Compound & Space group & Functional & Formation energy per atom [eV per atom] \\
\hline
trigonal Hf₂CN₄ & No. 164 & r2SCAN & -1.31 \\
monoclinic Ga₄La₃Ge₄ & No. 10 & r2SCAN+rVV10 & -0.71 \\
CeB4 & P4/mbm & PBEsol & -0.63 \\
Mg4Cu & C2/m & r2SCAN & 0.00 \\